DFT results

- HfTiNi2Sn2 (space group P-4m2): DFT (PBE) (remark: doubtful: it includes the strain energy of another functional's geometry) energy of mixing from HfNiSn and TiNiSn in the F-43m structure 10.23 meV/atom